crystal & space group & case & method & remark & result \\
\hline
Wadsley–Roth Nb$_{9}$O$_{25}$V & - & free holes & HSE06 with spin–orbit coupling & - & S at carrier concentration 1e+18 cm⁻³ and T = 300 K 657 μV/K; S at carrier concentration 1e+19 cm⁻³ and T = 300 K 459 μV/K; S at carrier concentration 1e+20 cm⁻³ and T = 300 K 263 μV/K; S at carrier concentration 1e+21 cm⁻³ and T = 300 K 90 μV/K \\
dysprosium trihydride (DyH$_{3}$) & P-3c1 & free holes & HSE & - & S at carrier concentration 1e+18 cm⁻³ and T = 300 K 346 μV/K; S at carrier concentration 1e+19 cm⁻³ and T = 300 K 167 μV/K; S at carrier concentration 1e+20 cm⁻³ and T = 300 K 46 μV/K \\
BaLaAgS3 & Cmcm & holes & r2SCAN with spin–orbit coupling & - & S at carrier concentration 1e+18 cm⁻³ and T = 300 K 556 μV/K; S at carrier concentration 1e+19 cm⁻³ and T = 300 K 363 μV/K; S at carrier concentration 1e+20 cm⁻³ and T = 300 K 200 μV/K; S at carrier concentration 1e+21 cm⁻³ and T = 300 K 80 μV/K \\
scandium oxide (Sc$_{2}$O$_{3}$) & R-3c & free holes & HSE06 with spin–orbit coupling & - & S at carrier concentration 1e+18 cm⁻³ and T = 300 K 777 μV/K; S at carrier concentration 1e+19 cm⁻³ and T = 300 K 580 μV/K; S at carrier concentration 1e+20 cm⁻³ and T = 300 K 387 μV/K; S at carrier concentration 1e+21 cm⁻³ and T = 300 K 219 μV/K \\
Ag2BiO3 & Pnn2 & holes & HSE06 with spin–orbit coupling & - & S at carrier concentration 1e+18 cm⁻³ and T = 300 K 508 μV/K; S at carrier concentration 1e+19 cm⁻³ and T = 300 K 312 μV/K; S at carrier concentration 1e+20 cm⁻³ and T = 300 K 136 μV/K; S at carrier concentration 1e+21 cm⁻³ and T = 300 K 44 μV/K \\
BS$_{3}$Y & P2$_{1}$/c & electron transport & r2SCAN with spin–orbit coupling & - & S at carrier concentration 1e+18 cm⁻³ and T = 300 K -572 μV/K; S at carrier concentration 1e+19 cm⁻³ and T = 300 K -376 μV/K; S at carrier concentration 1e+20 cm⁻³ and T = 300 K -198 μV/K; S at carrier concentration 1e+21 cm⁻³ and T = 300 K -78 μV/K \\
Ag$_{3}$S$_{8}$Sc$_{3}$Ti & R-3m & electron transport & HSE06 with spin–orbit coupling & - & S at carrier concentration 1e+18 cm⁻³ and T = 300 K -705 μV/K; S at carrier concentration 1e+19 cm⁻³ and T = 300 K -507 μV/K; S at carrier concentration 1e+20 cm⁻³ and T = 300 K -313 μV/K; S at carrier concentration 1e+21 cm⁻³ and T = 300 K -133 μV/K \\
B$_{4}$BiGa$_{3}$O$_{12}$ & R32 & electron transport & r2SCAN with spin–orbit coupling & - & S at carrier concentration 1e+18 cm⁻³ and T = 300 K -724 μV/K; S at carrier concentration 1e+19 cm⁻³ and T = 300 K -526 μV/K; S at carrier concentration 1e+20 cm⁻³ and T = 300 K -328 μV/K; S at carrier concentration 1e+21 cm⁻³ and T = 300 K -131 μV/K \\
NbIrSn & F-43m & electrons & HSE06 with spin–orbit coupling & - & S at carrier concentration 1e+18 cm⁻³ and T = 300 K -437 μV/K; S at carrier concentration 1e+19 cm⁻³ and T = 300 K -244 μV/K; S at carrier concentration 1e+20 cm⁻³ and T = 300 K -88 μV/K; S at carrier concentration 1e+21 cm⁻³ and T = 300 K -28 μV/K \\
P$_{3}$SiSn & Pnma & free holes & HSE06 with spin–orbit coupling & - & S at carrier concentration 1e+18 cm⁻³ and T = 300 K 0 μV/K; S at carrier concentration 1e+19 cm⁻³ and T = 300 K 0 μV/K; S at carrier concentration 1e+20 cm⁻³ and T = 300 K 0 μV/K; S at carrier concentration 1e+21 cm⁻³ and T = 300 K -2 μV/K \\
Zr3N4 & Pnma & electrons & r2SCAN with spin–orbit coupling & - & S at carrier concentration 1e+18 cm⁻³ and T = 300 K -651 μV/K; S at carrier concentration 1e+19 cm⁻³ and T = 300 K -453 μV/K; S at carrier concentration 1e+20 cm⁻³ and T = 300 K -256 μV/K; S at carrier concentration 1e+21 cm⁻³ and T = 300 K -66 μV/K \\
Sr3In2O6 & I4/mmm & electrons & r2SCAN with spin–orbit coupling & - & S at carrier concentration 1e+18 cm⁻³ and T = 300 K -364 μV/K; S at carrier concentration 1e+19 cm⁻³ and T = 300 K -179 μV/K; S at carrier concentration 1e+20 cm⁻³ and T = 300 K -57 μV/K \\
CuAsO3 & R-3 & holes & r2SCAN with spin–orbit coupling & The undoped crystal's own electrons and holes change the coefficient by 10 μV/K or more up to 10²¹ per cm³ at 300 K, up to 10²¹ at 600 K and up to 10²¹ at 900 K, and the second set's often at heavier doping and lower temperature too. Those values, of which some even have their sign reversed, hang on the overlap, and on giving electrons and holes the same relaxation time. r2SCAN can close a real gap. HSE06 gives these bands a gap of 0.80 eV; The holes are so heavy that they may hop rather than move in bands, which the calculation assumes & S at carrier concentration 1e+18 cm⁻³ and T = 300 K -46 μV/K; S at carrier concentration 1e+19 cm⁻³ and T = 300 K -45 μV/K; S at carrier concentration 1e+20 cm⁻³ and T = 300 K -40 μV/K; S at carrier concentration 1e+21 cm⁻³ and T = 300 K 25 μV/K \\
CuS$_{3}$Sb & R-3 & electron transport & HSE06 with spin–orbit coupling & - & S at carrier concentration 1e+18 cm⁻³ and T = 300 K -276 μV/K; S at carrier concentration 1e+19 cm⁻³ and T = 300 K -134 μV/K; S at carrier concentration 1e+20 cm⁻³ and T = 300 K -86 μV/K; S at carrier concentration 1e+21 cm⁻³ and T = 300 K -22 μV/K \\
AgCl$_{3}$Cs & I4/mmm & free holes & HSE06 with spin–orbit coupling & - & S at carrier concentration 1e+18 cm⁻³ and T = 300 K -5 μV/K; S at carrier concentration 1e+19 cm⁻³ and T = 300 K -5 μV/K; S at carrier concentration 1e+20 cm⁻³ and T = 300 K -5 μV/K; S at carrier concentration 1e+21 cm⁻³ and T = 300 K 2 μV/K \\
strontium orthostannate (Sr$_{2}$SnO$_{4}$) & Cmce & free holes & r2SCAN with spin–orbit coupling & The holes are so heavy that they may hop rather than move in bands, which the calculation assumes & S at carrier concentration 1e+18 cm⁻³ and T = 300 K 763 μV/K; S at carrier concentration 1e+19 cm⁻³ and T = 300 K 564 μV/K; S at carrier concentration 1e+20 cm⁻³ and T = 300 K 369 μV/K; S at carrier concentration 1e+21 cm⁻³ and T = 300 K 190 μV/K \\